(010) InAg2Mg8 surface [Imm2], 7.1 Å thick by HISS (remark: doubtful: it includes the strain energy of another functional's geometry) -> surface energy per unit area 0.8 J/m2